A surface Hf atom (bonded to 3 O and 3 F; 2.7 Å below the adsorbate-free surface's top heavy atom) beside intact adsorbed N2H4 on a-HfO2 (6.7 F/nm²) (coverage 0.84 per nm²) was studied in PBEsol ΔSCF on r2SCAN+rVV10 geometries (remark: its lab check passed, but had no case like this; one small patch, and a learned potential made the glass; the surface is metastable, as it has a lower form; its calibration, in a metal, may not carry over; a bond of the surface opens; less sure for a transition metal in a compound), where its core-level Hf 4f7/2 binding energy (from the vacuum level of the adsorbate-free surface, calibrated to one measured line) equals 22.38 eV.